DFT results

1. orthorhombic Hf0.5Zr0.5O2 between TiN(111) electrodes with 5.6 more O per nm², O atom (bonded to 3 Ti at 2.20 to 2.27 Å and 2 Zr at 2.30 to 2.37 Å; 3.0 Å from the defect's centre; 1.4 Å outside the electrode's outer plane that the polarization points away from) at N on O's site (1.3 Å outside the electrode's outer plane that the polarization points away from) in a stack: r2SCAN ΔSCF (remark: atoms' shifts narrowly missed their lab check; one small model of the interface; the oxide has a head-to-head domain wall; the oxide's binding energies are probably too high) Fermi-level-referenced O 1s binding energy (calibrated with one measured line) 531.39 eV
2. the transition state of the gas-phase protolysis BBr2F + HF → BBrF2 + HBr, singlet path: ωB97X-D3(BJ) bond-breaking B···Br distance 2.19 Å, Mayer bond order of the breaking B–Br bond 0.79, bond-breaking H···F distance 1.16 Å, Mayer bond order of the breaking H–F bond 0.43, B-F distance (forming bond) 1.54 Å, Mayer bond order of the developing boron–fluorine bond 0.72
3. amorphous InZnO_x (In/Zn = 2/1), O atom (bonded to 2 In and 2 Zn; 3.63 Å from the defect) at interstitial H (charge -1; as a hydroxyl; nearest metals In at 2.4 Å, In at 2.5 Å, In at 2.6 Å, Zn at 2.6 Å and In at 2.9 Å): HSE06 on r2SCAN geometries (remark: such values missed their lab check; a learned potential made the glass; the structure isn't a minimum in HSE06; it may ionize in a larger cell; metals trap two of the electrons, and in HSE06 such forms are almost never as stable as charge +1; includes a lasting rearrangement of the glass) ¹⁷O quadrupole coupling constant (C_Q) -2.16 MHz
4. reaction Rh(acac)(cod)(g) + SiH2Cl2(g) → Rh(SiHCl2)(cod)(g) + Hacac(g), Hacac: acetylacetone (enol), acac: acetylacetonate, cod: 1,5-cyclooctadiene: ωB97M-V//ωB97X-D3(BJ) (remark: not checked against measurements) enthalpy of the singlet transition state for step 1 of 2 relative to the separated reactants at 298 K 8.6 kJ/mol
5. C_O-H complex near the a-HfO2/a-InGaZnO4 interface, 3.1 Å deep in a-InGaZnO4, measured from interface 1: HISS (remark: one site in one model; a metastable level in HSE06; the passivant doesn't stay bonded at the defect; includes a wider rearrangement of the stack; an unsure charge correction; its depth differs with its charge; the same calculation in HSE06 missed its lab check) defect level (+6/+5) above EV of a-InGaZnO4 1.06 eV
6. La-doped zinc-blende ZnO (4.17% of cation sites) with 2.08% compensating cation vacancies, relaxed lattice parameters and positions (zero stress), one Zn45La2O48 SQS, no configurational averaging: r2SCAN+rVV10 (remark: not checked against measurements) a 4.558 Å
7. B interstitial at the Σ3(111)[1-10] symmetric tilt boundary in CaF2-type NiSi2, areal solute density 1/0.88 nm⁻²: r2SCAN meta-GGA (remark: not checked against measurements; on the faces it's nearly two separate defects) solute-induced change in the work of separation per solute atom in the Rice-Wang model, solute staying where cleavage leaves it (negative = embrittling) 1.21 eV, change in work of separation per unit area (solute left in its as-cleaved position) 0.22 J m-2, bulk-to-free-surface segregation energy of an interstitial solute in NiSi2, solute left as cleaved (negative ⇒ segregation favoured) -2.18 eV
8. amorphous GaZnO_x (Ga/Zn = 5/1), O atom (bonded to 2 Ga and 1 Zn; 3.51 Å from the defect) at interstitial H (charge -1; as a hydroxyl; nearest metals Ga at 2.3 Å, Ga at 2.6 Å, Ga at 2.7 Å, Zn at 3.0 Å and Ga at 3.2 Å): r2SCAN meta-GGA (remark: not checked against measurements; a learned potential made the glass; metals trap two of the electrons; includes a lasting rearrangement of the glass; without the cell's charged background, about 0.2 eV higher per unit of positive charge; with the core hole its sign may differ) initial-state O 1s core-level binding energy shift relative to the O average in the defect-free film -0.60 eV, initial-state O 1s core-level binding energy shift relative to the same atom in the defect-free structure -0.32 eV